DFT (PBEsol) gives HgTl2Cl2 (I4/mmm) a formation energy per atom of -0.64 eV/atom.

DFT (PBEsol) gives Pd3NbMg2 (P4/mmm, tetragonal) a formation energy per atom of -0.56 eV/atom.

r²SCAN+rVV10 gives PtNb (Amm2, orthorhombic) (remark: doubtful: it includes the strain energy of another functional's geometry) a formation energy per atom of -0.55 eV/atom.

PET-OMat-S (machine-learned potential) gives InSc6N7 (R-3, rhombohedral) a formation energy per atom of -1.64 eV/atom.